Calculated properties

When K2AgRuF6 in Fm-3m is calculated with PBEsol, the volume is 16.0 Å³/atom.